Crystal, Symmetry, Method, Remark, Result
monoclinic MgCl₂·6H₂O, C2/m, r²SCAN+rVV10, -, m*_DOS (electrons) 0.46 m_0; conduction-band effective DOS at 300 K 7.8e+18 cm^-3; energy separation to the next conduction band 2.50 eV; effective mass of holes 4.5 m_0; density-of-states mass md* for holes 6.9 m_0; NV (300 K) 4.5e+20 cm^-3
triclinic Nb₃Sc₁₁O₂₄, P1, GW (G0W0 from r²SCAN), -, computed E_gap 5.18 eV
rhombohedral Np₃Rb₄SbTe₈, R3̄m, r²SCAN+rVV10, -, EFG tensor eigenvalue Vzz for Sb -5.02 ×10²¹ V/m²; EFG asymmetry (Sb) 0.03; Sb NQCC (absolute value) 66.0 MHz; highest Sb NQR frequency 19.8 MHz
trigonal YLa₂P₃, P3̄m1, r²SCAN+rVV10, -, spectral reflectance R(λ) at 450 nm 32 %; spectral reflectance R(λ) at 550 nm 32 %; spectral reflectance R(λ) at 633 nm 35 %; spectral reflectance R(λ) at 650 nm 35 %
hexagonal InFeO₃, -, r²SCAN, -, mean combined spin moment of each Fe atom and the polarization it induces 4.72 μB
rhombohedral Pt₂TeSe, R3m, r²SCAN+rVV10, -, average Pt Bader charge -0.21 e; average Te Bader charge 0.46 e; average Se Bader charge -0.04 e
2H-tantalum(IV) telluride, P6₃/mmc, r²SCAN+rVV10, -, avg. Bader vol. (Ta) 16.2 Å^3; avg. Bader vol. (Te) 33.3 Å^3
BaSrTi2N4, P4mm, r²SCAN, -, rate of change of the band gap with pressure -18.3 meV/GPa; computed band gap volume deformation potential 2.08 eV; computed direct-gap volume deformation potential aV 0.93 eV; hydrostatic bulk modulus 113 GPa
monoclinic C₈H₅F₃OS, P2₁/c, r²SCAN+rVV10, -, mean atomic volume 11.2 Å³ per atom
triclinic C₇H₁₂Cl₃CuNO, P1̄, r²SCAN+rVV10 shifted to the HSE06 gap, -, RI (long-wavelength limit) 1.70; high-frequency dielectric constant ε∞ 2.90; RI at 589 nm 1.74; birefringence in the long-wavelength limit 0.247; 589 nm birefringence 0.280; Abbe no. 23
orthorhombic In₂Pd₃Sb, Cmcm, r²SCAN, -, imaginary dielectric function ε2 (interband only) at 0.5 eV 99; imaginary dielectric function ε2 (interband only) at 0.75 eV 61; imaginary dielectric function ε2 (interband only) at 1 eV 39; imaginary dielectric function ε2 (interband only) at 1.25 eV 20; imaginary dielectric function ε2 (interband only) at 1.5 eV 13; imaginary dielectric function ε2 (interband only) at 2 eV 11
triclinic VZnO₃, P1̄, r²SCAN+U, -, average electron effective mass 3.10 m_0
Ti5Ta2Nb4, C2/m, r²SCAN, -, C44 32.5 GPa; C55 24.0 GPa; C66 35.6 GPa; C15 1.6 GPa; C25 0.8 GPa; C35 0.2 GPa
tetragonal PtFe₂Ta, I4̄m2, r²SCAN, -, Ta 5d projected DOS at the Fermi level (states/eV per Ta atom) 0.52; Fe 3d projected DOS at the Fermi level (states/eV per Fe atom) 0.83; Pt 5d projected DOS at the Fermi level (states/eV per Pt atom) 0.16
hexagonal CuCaSi, P6₃/mmc, r²SCAN, -, mean atomic volume 20.1 Å³ per atom
rhombohedral HfMgSc₂, R3̄m, r²SCAN, -, hyperbolic bandwidth 0.00 eV; mean interband ε″ (800–2500 nm) 43
tetragonal VZrCrO₆, P4₂nm, r²SCAN+U, -, mean combined spin moment of each Cr atom and the polarization it induces 3 μB
rhombohedral Ag₃Ca₄, R3̄m, r²SCAN, -, "CIELAB lightness 85; CIELAB a* (+ red, − green) 4; CIELAB b* 8; chroma in the CIE L*a*b* colour space 8"
orthorhombic ZnFeO₂F₅, Imma, r²SCAN+U, -, electron mass parallel to the c-axis 16 m_0; b-axis electron effective mass 44 m_0
monoclinic Au₈Ag₂Sc, C2/m, r²SCAN, -, Sc 3d projected DOS at the Fermi level (states/eV per Sc atom) 0.68; Ag 4d projected DOS at the Fermi level (states/eV per Ag atom) 0.043; Au 5d projected DOS at the Fermi level (states/eV per Au atom) 0.066
monoclinic VYF₇, P2₁/c, r²SCAN+U, -, bulk modulus 54 GPa
rhombohedral Ga₃Y₈Se₄S, R3̄m, r²SCAN, -, Y 4d projected DOS at the Fermi level (states/eV per Y atom) 0.39; Ga 4s projected DOS at the Fermi level (states/eV per Ga atom) 0.002; Ga 4p projected DOS at the Fermi level (states/eV per Ga atom) 0.39; Se 4p projected DOS at the Fermi level (states/eV per Se atom) 0.038; S 3p projected DOS at the Fermi level (states/eV per S atom) 0.024
tetragonal Ti₅GeSi₂, I4/mcm, r²SCAN, "metallic, and in good metals electrons carry most of the heat", B/G 1.53; compressional wave velocity 7.26 km s⁻¹; shear-wave speed cs 4.29 km s⁻¹; average sound velocity 4.75 km s⁻¹; Debye temp. 567 K; minimum phonon thermal conductivity 1.4 W/m·K
monoclinic NaSO₂, P2/c, r²SCAN shifted to the HSE06 gap, -, computed absorption onset energy minus bandgap 0.01 eV; direct optical absorption onset E_onset at 10 μm⁻¹ 3.53 eV; optical absorption coefficient for vertical transitions at a wavelength of 589 nm 0.00 per μm; ideal solar cell efficiency for a 0.5 μm thick absorber with direct absorption only 1.4 %
cubic AuNi₄Y, F4̄3m, r²SCAN, -, logarithmic derivative of the magnetic moment with respect to volume 1.68; hydrostatic bulk modulus 159 GPa
cubic Ni₃Sb₂S₂, I2₁3, r²SCAN, -, N(EF) including spin-orbit coupling 0.27 per eV per atom
HfZrB4, Pmmm, r²SCAN, -, E_form -1.07 eV per atom
triclinic Bi₃SbO₇, P1̄, r²SCAN, -, rate of change of the band gap with pressure -16.2 meV/GPa; computed band gap volume deformation potential 1.23 eV; hydrostatic bulk modulus 76.0 GPa
cubic Ti₃Te, Pm3̄m, r²SCAN + SOC, -, Ti orbital moment for magnetization along [111] -0.006 μB; Ti orbital moment for magnetization along [1 1̄ 0] -0.004 μB
monoclinic IrLi₅O₄, C2/m, r²SCAN, -, energy above the convex hull 28 meV atom⁻¹; cohesive energy 4.36 eV per atom; crystallographic density Dx 4.85 g/cm³; formation energy per atom including spin-orbit coupling -1.726 eV per atom
tetragonal AlGa₈Y₂, P4/mmm, r²SCAN, -, ρλ product along the least favorable axis 14.8 ×10⁻¹⁶ Ω m²
Pd2Au3Sn2, C2/m, r²SCAN, -, spectral reflectance R(λ) at 450 nm 53 %; spectral reflectance R(λ) at 550 nm 63 %; spectral reflectance R(λ) at 633 nm 69 %; spectral reflectance R(λ) at 650 nm 70 %